Calculated properties

r2SCAN meta-GGA gives YGeTaO<sub>6</sub> (space group No. 162) an energy relative to the P-31c order of 18.64 meV/atom.